DFT results

Within DFT (r2SCAN), the point defect Ta_Mo (next to 2 Mo, 8 Pt and 2 W) in WMoPt₂ [Pm] (1 in every 8 substituted) is found to have a density of states within about 0.4 eV of the Fermi level of 0.738 states/eV per atom.

Within DFT (PBEsol), Zr10NiSnSb4 [C2] is found to have a density of states within about 0.4 eV of the Fermi level of 0.879 states/eV per atom.

Within DFT (PBEsol), the point defect In_Al (q = 0) in Ti₂Pd₂Au₂InAl [P4̄m2] (32 atoms per supercell) is found to have a density of states within about 0.4 eV of the Fermi level of 0.591 states/eV per atom.

Within DFT (r2SCAN), Y₄ScSe₇ [Cm] is found to have a density of states within about 0.4 eV of the Fermi level of 0.220 states/eV per atom.